Within r2SCAN, Sc₄Ni₂PdAu (R3̄m, #166) is found to have an intensity reflection coefficient at 450 nm of 33 %, an intensity reflection coefficient at 550 nm of 39 %, an intensity reflection coefficient at 633 nm of 43 % and an intensity reflection coefficient at 650 nm of 44 %.
Within r2SCAN, SrScPd₂Al₄ (Amm2, #38) is found to have an intensity reflection coefficient at 450 nm of 53 %, an intensity reflection coefficient at 550 nm of 53 %, an intensity reflection coefficient at 633 nm of 54 % and an intensity reflection coefficient at 650 nm of 54 %.
Within r2SCAN, CaAuScSe₃ (P2₁/m, #11) is found to have an intensity reflection coefficient at 450 nm of 36 %, an intensity reflection coefficient at 550 nm of 33 %, an intensity reflection coefficient at 633 nm of 32 % and an intensity reflection coefficient at 650 nm of 32 %.
MgPd4Sb2 (P4/mmm) was studied in r2SCAN, where its intensity reflection coefficient at 450 nm equals 30 %, its intensity reflection coefficient at 550 nm equals 26 %, its intensity reflection coefficient at 633 nm equals 55 % and its intensity reflection coefficient at 650 nm equals 61 %.